At the r2SCAN+rVV10 level, NbRu(110)/Cu(100), coincidence cell 3 shows a work of separation of 3.93 J/m², a shortest distance across of 2.47 Å and a contact potential of -0.0536 eV.